{"formula": "H/Si(100) at a coverage of 5.1 nm⁻² (substrate initially bare with p(2×2) buckled dimers)", "case": "recoil ejection of SiH from the surface, kick along the outward normal to the group SiH as a whole, which has 3 Si-Si bonds to the surface and whose Si lies 1.39 Å below the highest atom, 1.18 nm² cell at 0 K, one trajectory after a recoil of 9.696 eV", "xc": "r2SCAN molecular dynamics", "atomic-sphere magnetic moment of the SiH group at t = 6.84 fs [μB]": 0.00, "atomic-sphere magnetic moment of the SiH group at t = 14.16 fs [μB]": 0.00, "atomic-sphere magnetic moment of the SiH group at t = 22.79 fs [μB]": 0.03, "atomic-sphere magnetic moment of the SiH group at t = 32.39 fs [μB]": 0.02, "atomic-sphere magnetic moment of the SiH group at t = 44.21 fs [μB]": 0.01, "atomic-sphere magnetic moment of the SiH group at t = 58.69 fs [μB]": 0.00}